DFT results

Calculations on Si on Hf's site near the interface of monoclinic HfO2(001) on amorphous SiO2 (0.4 Å from interface 2 on the m-HfO2 side, 7-fold O-coordinated site) with DFT-r2SCAN (remark: one site in one model; shallow levels aren't counted; includes a wider rearrangement of the stack) yield a stable charge with the Fermi level at the VBM of monoclinic HfO2 of 2 e and a stable charge with the Fermi level at the CBM of monoclinic HfO2 of -2 e.